First-principles data

hydroxylated α-cristobalite SiO2(101) with 4.9 single silanols per nm², reaction O-AlMe(OiPr)* + O3 → O-Al(OiPr)(OOOMe)* (oxidant's insertion; following O-H* + AlMe2(OiPr) → O-AlMe(OiPr)* + CH4; the grafted Al is bonded to one O and one OH of the surface), periodic surface cell, 1.63 nm² by HSE06-D3(BJ)//r²SCAN+rVV10 (remark: not checked against measurements; a barrierless path may exist; a lower path may exist; one determinant describes ozone poorly) => energy barrier measured from the adsorbed state 0.14 eV, apparent activation energy (TS relative to the separated reactants) 0.01 eV, reverse activation barrier Ea(rev) 3.38 eV, overall energy barrier (largest rise from any state to a later one) 0.14 eV
H-Si(110) surface with each top Si atom singly terminated, etch step (*Si)(*SiH)2SiCl + HCl(g) → (*Si)(*SiH)SiCl2 + *SiH2 (HCl breaking the Si-Si chain bond), supercell cross-section 1.25 nm² by rev-vdW-DF2//r²SCAN+rVV10 (remark: r2SCAN+rVV10 missed its lab check on barriers) => activation energy Ea with respect to the adsorbed reactant state 1.90 eV, E(TS) − E(separated reactants) 1.70 eV, backward barrier 0.87 eV